Formula, Space group, System, Functional, Remark, Result
Cd3MgAsSe2I, P1, -, HLE17, -, electron effective mass 0.17 m_e
BaCa2La3Ge3Sn3, C2, -, AM05, doubtful: it includes the strain energy of another functional's geometry, formation energy -0.7 eV/atom
Sr4TaSbN2O6, Amm2, -, r2SCAN, -, volume 15 Å³/atom
Sn4TiS2Se8, P3m1, "P incorporated on the S sublattice (site 2 of 2), 1 of 6 replaced", rVV10, -, substitution energy 1.7 eV
Ba5Bi2OSe, P4/mmm, "Br substituting for Se, 1 in 4", HSE06, doubtful: it includes the strain energy of another functional's geometry, substitution energy 0.7 eV
(10-10)-oriented Al3CuPd2La3 surface, P-62m, film thickness 12.5 Å, PBEsol, -, density of states within about 0.2 eV of the Fermi level 0.726 states/eV per atom
(010)-oriented UCaBa2O6 surface, P2_1/c, film thickness 6.1 Å, r2SCAN, -, surface energy 1.1 J/m2
(100)-oriented PtIr8 surface, I4/mmm, film thickness 4.1 Å, PBEsol, -, work function 5.0 eV